Q: What does PBEsol give for tetragonal Sr2FeVO6 (strontium iron vanadium oxide) (space group P4/mmm, tetragonal)?
A: The volume per atom is 11.0 Å³ per atom.